First-principles data

Formula & Case & Theory & Mean length of its Ti-N bonds to the surface (before the kick) [Å] & Length of its Ti-F bond to the surface (before the kick) [Å] & Bader charge of the kicked Ti (before the kick) [e] & Mean Bader charge of the F bonded to it (before the kick) [e] & Mean Bader charge of the N bonded to it (before the kick) [e] \\
\hline
initially bare TiN(100), then modified (N replaced by 3 F: 1.4 per nm²) & recoil ejection of Ti from the surface, kick along the outward normal to the Ti atom, which has 4 Ti-N and 1 Ti-F bonds to the surface and lies 2.04 Å below the highest atom, 0.71 nm² cell at 0 K & r2SCAN & 2.04 & 2.30 & 1.74 & -0.86 & -1.72 \\